Calculated properties

TbB12 (terbium dodecaboride) (space group Fm-3m, cubic) by r2SCAN => density of states within about 0.4 eV of the Fermi level 0.272 states/eV per atom, largest spin moment on one atom 6.045 μB
Y4As3Te (space group P63/mmc, hexagonal), I_{Te} center, on 1 of 6 sublattice sites by r2SCAN => lattice constant a 4.164 Å, lattice constant c 27.59 Å, mean distance from the doped site to its 6 nearest neighbours 3.252 Å, change in volume per atom 0.122 %